| crystal | system | method | calculated band gap of the thin slab before the reaction step, including surface states [eV] | vacuum-referenced highest occupied eigenvalue of the slab prior to the step [eV] | vacuum-referenced lowest unoccupied eigenvalue of the slab prior to the step [eV] | calculated band gap of the thin slab at the transition state, including surface states [eV] | calculated HOMO–LUMO gap of the thin slab with the reaction products adsorbed, including surface states [eV] |
|---|---|---|---|---|---|---|---|
| α-cristobalite SiO2(101) with 4.9 single silanols per nm² | etch step (*O)2GeF2 + H2O(g) → (*O)GeF2(OH) + *OH (H2O breaking the Ge-O back bond; once the site has reacted with 1 HF; Ge in place of the reacting Si atom), 1.63 nm² cell | HSE06-D3(BJ)//r2SCAN+rVV10 | 7.48 | -9.26 | -1.78 | 7.34 | 7.32 |